Computed values

With PBEsol ΔSCF on r²SCAN geometries, we obtain for substitutional Mo on the In site next to substitutional N on the O site in bixbyite indium oxide (space group Ia-3) (charge +2, on the In site with 6 O at 2.13 to 2.23 Å, atom: O with 1 Mo at 1.90 Å and 3 In at 2.30 to 2.42 Å, 1.9 Å from the defect) (remark: such values missed their lab check) a core-level O 1s binding-energy shift (relative to the perfect crystal) of 1.22 eV. Calculations on an O atom (bonded to 3 Ta of the surface; one of 4 alike) of reacted RuO4 (split into Ru (on Ta) and 4 × O (on Ta)) on bare θ-TaN(0001), ending in Ta (coverage 1.12 per nm²) with r²SCAN ΔSCF on r²SCAN+rVV10 geometries (remark: not checked against measurements; the surface is metastable, as it has a lower form; other products may be lower) yield a core-level O 1s binding-energy shift (relative to O bonded to Ru in gaseous RuO4, after adding the adsorbate-free surface's work function) of -3.71 eV, an initial-state part of the O 1s shift (relative to O bonded to Ru in gaseous RuO4, after adding the adsorbate-free surface's work function) of -1.23 eV and a final-state (screening) part of the O 1s shift (relative to O bonded to Ru in gaseous RuO4, after adding the adsorbate-free surface's work function) of -2.48 eV. With r²SCAN ΔSCF on HSE06 geometries, we obtain for an O atom (bonded to 2 Si at 1.62 Å with an angle of 132°; 3.2 Å from the defect's centre; 3.0 Å into the amorphous SiO2 from the interface) at a Si dangling bond (backed by three Si, a model of the Pb1 centre) with added CH3 (charge 0; 0.5 Å into the amorphous SiO2 from the interface) in a stack of SiO2 on Si(001) (remark: atoms' shifts narrowly missed their lab check; one small model of the interface) a core-level O 1s binding-energy shift (relative to the mean line inside the amorphous SiO2 without the defect) of -0.22 eV. Calculations on an O atom (of a hydroxyl; neighbours Ga at 1.87 Å (which has 4 O), In at 2.19 Å (5 O); H at 0.999 Å; 1.0 Å from the defect) at interstitial H (charge +1; as a hydroxyl; nearest metals Ga at 2.4 Å, In at 2.6 Å, Ga at 2.7 Å, Ga at 2.9 Å and Ga at 3.0 Å) in amorphous In-Ga oxide (In:Ga = 1:5) with LAK ΔSCF on r²SCAN geometries (remark: a learned potential made the glass; without the cell's charged background, about 0.2 eV higher per unit of positive charge) yield a core-level O 1s binding-energy shift (relative to its element's mean in the defect-free film) of 1.37 eV. Calculations on Bi on La's site in hexagonal La2O3 (space group P-3m1) (charge -2, atom: O with 3 La at 2.26 to 2.34 Å, 3.4 Å from the defect) with HSE06 ΔSCF on r²SCAN geometries (remark: such values missed their lab check; metastable, as the same atoms form a lower defect) yield a core-level O 1s binding-energy shift (relative to the same site in the perfect crystal) of -0.72 eV and a core-level O 1s binding-energy shift (relative to the mean over O's sites in the perfect crystal) of -0.58 eV. With HSE06 ΔSCF on r²SCAN geometries, we obtain for an O atom (of a hydroxyl; neighbours Ga at 1.83 Å (which has 4 O), Ga at 2.03 Å (6 O); H at 0.978 Å; 0.98 Å from the defect) at interstitial H (charge -1; as a hydroxyl; nearest metals Ga at 2.3 Å, Ga at 2.5 Å, Ga at 2.7 Å, Ga at 2.8 Å and Ga at 3.0 Å) in Ga2O3 with an amorphous structure (remark: a learned potential made the glass; metals trap two of the electrons; includes a lasting rearrangement of the glass; without the cell's charged background, about 0.2 eV higher per unit of positive charge) a core-level O 1s binding-energy shift (relative to its element's mean in the defect-free film) of 0.96 eV. With r²SCAN ΔSCF on r²SCAN+rVV10 geometries, we obtain for an O atom (in C3H11AlNO3; bonded to O and Al; accepting an H bond from O) of the adsorbed product of the step O-AlH2(NMe3)* + O3 → O-AlH(NMe3)(OOOH)* (earlier: AlH3(NMe3) binds at O-H and loses H as H2) on α-cristobalite SiO2(101) with 4.9 single silanols per nm² (coverage 0.61 per nm²) (remark: not checked against measurements; the product may have lower forms; less sure, as electrons probably drifted into a level that the hole pulls down) a core-level O 1s binding-energy shift (relative to O bonded to O in gaseous O3) of -2.82 eV and a final-state (screening) part of the O 1s shift (relative to O bonded to O in gaseous O3) of -1.56 eV. Calculations on an O atom (neighbours Ga at 1.83 Å (which has 4 O), Zn at 1.90 Å (4 O), In at 2.18 Å (3 O); 2.27 Å from the defect) at an O vacancy holding one H (charge -1; as H on metal; the missing O was bonded to 1 In and 2 Ga; nearest metals Ga at 1.9 Å, Ga at 2.0 Å, In at 2.3 Å, In at 3.0 Å and Zn at 3.5 Å) in In-Ga-Zn oxide (amorphous, 2:1:1 metal atomic ratio) with r²SCAN ΔSCF (remark: not checked against measurements; a learned potential made the glass; it may ionize in a larger cell; metals trap two of the electrons, and in HSE06 such forms are almost never as stable as charge +1; without the cell's charged background, about 0.2 eV higher per unit of positive charge) yield a core-level O 1s binding-energy shift (relative to its element's mean in the defect-free film) of -0.21 eV. With r²SCAN ΔSCF on r²SCAN+rVV10 geometries, we obtain for an O atom (in CHO; bonded to C, and to Zn of the surface) of reacted HCOOH (split into OH (on Zn) and CHO (on O and Zn)) on hydroxylated wurtzite ZnO(0001) (5.6 bridging OH/nm²) (adsorbate coverage of 0.92 per nm²) (remark: not checked against measurements; the slab has an unscreened polarization field; other products may be lower) a core-level O 1s binding-energy shift (relative to O bonded to C in gaseous HCOOH) of -3.35 eV, an initial-state part of the O 1s shift (relative to O bonded to C in gaseous HCOOH) of -1.25 eV and a final-state (screening) part of the O 1s shift (relative to O bonded to C in gaseous HCOOH) of -2.10 eV. Calculations on an O atom (in C12H10Co2O6; bonded to C, and to 2 Mo of the surface) of reacted dicobalt hexacarbonyl tert-butylacetylene (rearranged) on Mo(110), with half a layer of O in threefold hollows (2×1) (coverage 0.55 per nm²) with PBEsol ΔSCF on r²SCAN+rVV10 geometries (remark: not checked against measurements; other products may be lower) yield a core-level O 1s binding-energy shift (relative to O bonded to C in gaseous CCTBA, after adding the adsorbate-free surface's work function) of -2.66 eV. With PBEsol ΔSCF on HSE06 geometries, we obtain for an added O atom (bonded to 1 O at 1.45 Å and 1 Al at 1.81 Å with an angle of 96°; 4.1 Å into the amorphous Al2O3 from the interface) at interstitial O (charge 0; 4.1 Å into the amorphous Al2O3 from the interface) in a stack of o-phase Hf0.5Zr0.5O2(100) on an amorphous Al2O3 layer (remark: atoms' shifts narrowly missed their lab check; one small model of the interface; the alloy is an ordered stand-in; a lower structure may be missing; includes this model's interface dipole) a core-level O 1s binding-energy shift (relative to the mean line inside the orthorhombic Hf0.5Zr0.5O2 without the defect) of 2.14 eV, an initial-state part of the O 1s shift (relative to the mean line inside the orthorhombic Hf0.5Zr0.5O2 without the defect) of 1.41 eV and a final-state (screening) part of the O 1s shift (relative to the mean line inside the orthorhombic Hf0.5Zr0.5O2 without the defect) of 0.73 eV. With HSE06 ΔSCF, we obtain for an O atom (bonded to 1 O at 1.44 Å and 2 Hf at 2.14 Å; 2.5 Å from the defect's centre; 1.0 Å into the amorphous HfO2 from the interface) at interstitial O (charge 0; 0.7 Å into the amorphous SiO2 from the interface) in a stack of a-HfO2/a-SiO2 stack (remark: atoms' shifts narrowly missed their lab check; one small model of the interface; includes a wider rearrangement of the stack; atoms move off their sites) a core-level O 1s binding-energy shift (relative to the mean line inside the amorphous HfO2 without the defect) of 2.58 eV. With HSE06 ΔSCF, we obtain for an O atom (bonded to 3 Al at 1.79 to 1.86 Å; 2.5 Å from the defect's centre; 4.6 Å into the amorphous Al2O3 from the interface) at an O vacancy (charge 0; 3.3 Å into the amorphous Al2O3 from the interface) in a stack of amorphous Al2O3 on amorphous In3GaZn2O8 (remark: atoms' shifts narrowly missed their lab check; one small model of the interface) a core-level O 1s binding-energy shift (relative to the mean line inside the amorphous Al2O3 without the defect) of -0.50 eV.